a 4-layer-thick MoS2 film with an AbA–CaC–AcA–CaC stacking pattern (sites lettered from the bottom, anions in capitals) was studied in rev-vdW-DF2 (remark: not checked against measurements; this method probably binds layers somewhat too strongly), where its interlayer binding energy (per interface) equals 22.73 meV/Å².
Within r²SCAN+rVV10, the PtSSe-on-PtSe2 bilayer, with the PtSSe layer ordered S-Pt-Se upward, going from AbC AbC to AbC BcA stacking by sliding (sites lettered from the bottom, anions in capitals, strained to a common lattice) (remark: not checked against measurements) is found to have an interlayer binding energy (in AbC AbC stacking) of 21.43 meV/Å², a sliding barrier (out of AbC AbC stacking) of 42.53 meV per unit cell, a sliding barrier per area (out of AbC AbC stacking) of 3.694 meV/Å², a sliding barrier (out of AbC BcA stacking) of 11.47 meV per unit cell and a peak interlayer shear stress (out of AbC AbC stacking) of 869 MPa.
6-layer WSe2 in the AbA/BcB/AbA/BcB/CaC/AbA stacking order (sites lettered from the bottom, anions in capitals) was studied in optB86b-vdW (remark: not checked against measurements; sensitive to the choice of valence shells), where its interlayer binding energy (per interface) equals 24.85 meV/Å².
a bilayer of α-In2Se3-type In2Te3 (fourfold side down) on α-In2Se3-type In2Te3 (fourfold side up) sliding from AcBbA BcCaB to AcBbA CaAbC stacking (sites lettered from the bottom, anions in capitals) was studied in optB86b-vdW (remark: not checked against measurements; a layer's own planes slip at some shifts, so it may keep its form only by symmetry; sensitive to the choice of valence shells), where its interlayer binding energy equals 18.59 meV/Å² and its peak interlayer shear stress equals 319 MPa.